Calculated properties

We ran HSE on a Pt substitutional on Mg (Pt(Mg)) in normal spinel magnesium aluminate (sublattice concentration 1/8) (remark: doubtful: it includes the strain energy of another functional's geometry) and found that its substitution energy is 8.58 eV. We ran r2SCAN+SOC on a Zr substitutional on Ta (Zr(Ta)) in Ir1 Si1 Ta1 (Pnma) (sublattice concentration 1/8) and found that its density of states within about 0.4 eV of the Fermi energy is 0.320 states/eV per atom. We ran r2SCAN+rVV10 on a neutral missing O atom (v(O)) (3-fold site) in Ca2 Mn1 O6 Sb1 (C2/m) (40-atom supercell, referenced to the pure elements) (remark: not the ground state) and found that its formation energy E_f is 3.75 eV. When a Fe substitutional on Co (Fe(Co)) (3-fold site) in Co2 O4 Rb5 (P-1) (sublattice concentration 1/8) is calculated with HSE (remark: doubtful: it includes the strain energy of another functional's geometry), the substitution energy is -0.27 eV. When an isolated sheet of Ge1 Se1 Te3 Zr1 (Cmc21) (1 ML) is calculated with DFT-LDA (remark: doubtful: it includes the strain energy of another functional's geometry), the E_form is -0.56 eV atom⁻¹. When SrSbS2I (P21/m) is calculated with GGA-PBEsol, the harmonic average of the effective mass of holes over crystal directions is 0.753 m₀. We ran optB86b-vdW on HfW3Pd4Si4 (Pm) (remark: doubtful: it includes the strain energy of another functional's geometry) and found that its formation energy referenced to the Pnma phases of WPdSi and HfPdSi is -10.18 meV per atom. We ran rev-vdW-DF2 on Br6 K3 La1(11-20) (R-3) (12.4 Å slab) (remark: doubtful: it includes the strain energy of another functional's geometry) and found that its γ_surf is 0.27 J m⁻².